| Crystal | System | Theory | Remark | (0/-2) charge transition level above the VBM of amorphous HfO2 [eV] |
|---|---|---|---|---|
| V_O + H + F complex near the a-HfO2/a-SiO2 interface | in the amorphous HfO2, 0.3 Å away from interface 1 | HSE06 | one site in one model; the glass itself may hold the carrier; this method missed its lab check | 4.75 |